{"formula": "Ga2RhHf2", "sg": "P4/mbm, tetragonal", "xc": "DFT (r2SCAN)", "electric field gradient Vzz at Ga [×10²¹ V/m²]": 2.44, "η of the EFG at Ga": 0.50, "modulus of the gallium nuclear quadrupole coupling e²Qq/h [MHz]": 10.1, "Ga NQR frequency ν_NQR (highest line) [MHz]": 5.26}
{"formula": "CeRb2Te3O12", "sg": "R-3m, rhombohedral", "xc": "DFT (r2SCAN)", "electric field gradient Vzz at Te [×10²¹ V/m²]": -19.2, "η of the EFG at Te": 0.29}